Calculations on F migration by the vacancy mechanism in ZrSiO4 (space group I41/amd) (path: the lowest for long-range travel, on O's site, paired with a vacancy of O, charge +1) with DFT (r2SCAN) (remark: a rival form or path lies close; not checked against measurements) yield a migration barrier at a hydrostatic volumetric strain of -1.5% of 4.117 eV, a migration barrier at a hydrostatic volumetric strain of +1.5% of 4.059 eV, a migration energy at -2% biaxial strain in the (001) plane of 4.070 eV, a migration energy at +2% biaxial strain in the (001) plane of 3.952 eV, an activation energy for migration in the most favorable orientation, uniaxially stressed along [100] to -1% strain of 4.070 eV and an activation energy for migration in the most favorable orientation, uniaxially stressed along [100] to +1% strain of 4.035 eV.

Calculations on the sulfur–vacancy pair moving on the silicon sublattice in 4H-silicon carbide (path: the lowest for long-range travel within one plane, charge +1) with DFT (r2SCAN) (remark: a rival form or path lies close; the supercell may bias an open shell's anisotropy; not checked against measurements) yield a migration barrier at a hydrostatic volumetric strain of -1.5% of 5.924 eV, a migration barrier at a hydrostatic volumetric strain of +1.5% of 5.594 eV, a migration energy at +2% biaxial strain in the (001) plane of 5.247 eV, an activation energy for migration in the most favorable orientation, uniaxially stressed along [100] to -1% strain of 5.843 eV and an activation energy for migration in the most favorable orientation, uniaxially stressed along [100] to +1% strain of 5.647 eV.

Calculations on Cl migration by the interstitial mechanism in cubic Sc2O3 (space group Ia-3) (path: the lowest for long-range travel, charge +1) with DFT (r2SCAN) (remark: a rival form or path lies close; not checked against measurements) yield a migration barrier at a hydrostatic volumetric strain of -1.5% of 1.754 eV, a migration barrier at a hydrostatic volumetric strain of +1.5% of 1.900 eV, an Em at +2% biaxial (001) in-plane strain, most favourable orientation of 1.832 eV, an activation energy for migration in the most favorable orientation, uniaxially stressed along [110] to -1% strain of 1.810 eV and an activation energy for migration in the most favorable orientation, uniaxially stressed along [110] to +1% strain of 1.814 eV.